alpha-P3N5 (C2/c), O substituting for N (site 2 of 3), 1 in 20; r2SCAN+D3(BJ)-ATM; substitution energy: -0.02 eV
Ga2SSeTe(010) surface (Cc), slab thickness = 13.7 Å; sX-LDA; theoretical band gap: 1.35 eV
Cu2AsO4 (I41/amd), Sn substituting for As, 1 in 4; GGA-PBEsol; substitution energy: -0.51 eV
CrW3(110) surface (Fm-3m), slab thickness = 4.4 Å; r²SCAN; work function: 4.63 eV